PET-OMat-S+D3(BJ) (machine-learned potential) gives V_S^{×} (site 4 of 4) in ZrSSe in P3m1, trigonal (supercell size: 36 atoms, reference: pure elements) a defect formation enthalpy ΔHf of 3.3 eV.

MACE-MPA-0 (machine-learned potential) predicts that V_Si^{×} (4-fold site) in CuSrSi3 in I4mm, tetragonal (supercell size: 25 atoms, reference: pure elements) has a defect formation enthalpy ΔHf of 0.2 eV.